DFT results

Q: What does r2SCAN meta-GGA give for Ba1 O4 Si1 Sr1 in No. 19?
A: The net magnetic moment is 0.00 μB per atom.

Task: estimate the r2SCAN meta-GGA result for Au1 Fe2 in No. 139.
Answer: density 12.20 g/cm³, energy above competing phases 86 meV/atom, cohesive energy 4.17 eV/atom and states at Fermi level 0.71 per eV per atom

Q: What does r2SCAN meta-GGA give for ordered VSe0.75S0.25 in No. 187?
A: The formation energy is -1.11 eV per atom.

Q: What does r2SCAN meta-GGA give for Zr6Pd7Al16 in Fm-3m?
A: The density is 5.90 g/cm³, the energy above competing phases is 131 meV/atom, the cohesive energy is 4.82 eV/atom and the states at Fermi level is 0.46 per eV per atom.